First-principles data

r2SCAN+rVV10 run on Cd2Zn2Te3Se (C2), (210) surface finished: surface formation energy = 0.42 J m⁻²
r²SCAN run on CaTiAs2 (#166) finished: average volume per atom = 21.1 Å³/atom
r²SCAN run on Ba5Si8O21 (C2/c), neutral O vacancy, O-rich finished: defect formation energy = 5.33 eV
r²SCAN run on Fe5Pt6Al (#65) finished: enthalpy of formation = -0.46 eV atom⁻¹
r²SCAN run on Ti5Si (R32) finished: theoretical energy gap = 0.00 eV
r²SCAN run on Al31NbO48 (R3) finished: average volume per atom = 8.6 Å³/atom
HSEsol run on Cs12Pb11GaBr24Cl12 (#8) finished: theoretical energy gap = 1.13 eV
r²SCAN run on Dy2InTe (P63/mmc), neutral In vacancy, In-rich finished: defect formation energy = 2.11 eV
r2SCAN+U+rVV10 run on CuMnVO4 (#63) finished: net spin moment = 0.00 Bohr magnetons per atom
r2SCAN+rVV10 run on Cd2Ge2SbAs3 (C2), (110) surface finished: surface formation energy = 0.75 J m⁻²
r²SCAN run on Fe4CoSi (P3m1) finished: mean energy for a set of vacant lattice sites = 1.26 eV
r²SCAN run on ScAsO3 (#62) finished: average volume per atom = 11.9 Å³/atom
r2SCAN+rVV10 run on Sr3EuO4 (#65) finished: shear modulus of elasticity = 63 GPa, Young's modulus E = 157 GPa
r²SCAN run on RbMo3Se3 (#176), (10-10) surface plane finished: surface formation energy = 0.18 J m⁻²
r²SCAN run on Sc5Pb3 (#193), (10-10) surface plane finished: surface formation energy = 1.17 J m⁻²
r²SCAN run on Hf2BeB3 (#25) (remark: 72% if the elements aren't told apart) finished: proportion of the equilibrium particle surface occupied by the dominant facet type = 48 %
HSE06 run on ullmannite-type NiSbSe finished: theoretical energy gap = 0.00 eV
r2SCAN+rVV10 run on ErAgSn2 (P4/mmm), (212) surface finished: vacuum work function = 4.05 eV
HSE06 run on K2NbF6 (#164) finished: theoretical energy gap = 2.42 eV
r2SCAN+rVV10 run on In2Se2S (#109), point defect Fe_i finished: Fe–host binding energy for a single guest atom = -1.97 eV, relaxation volume Ω_rel of an interstitial iron atom = -9.4 Å³, ΔM_tot of the cell on adding one Fe atom = 2 Bohr magnetons
r²SCAN run on CaLaAl3O7 (P21), (110) surface finished: surface formation energy = 1.30 J m⁻²
r²SCAN run on CoNi2 (#71), point defect Mg_i finished: ΔM_tot of the cell on adding one Mg atom = -0.32 Bohr magnetons
r²SCAN run on Sc2CuSb4 (P-4m2) finished: enthalpy of formation = -0.57 eV atom⁻¹
r²SCAN run on NdAu2Al2 (P4/nmm) (remark: 4f moments left out) finished: net spin moment = 0.00 Bohr magnetons per atom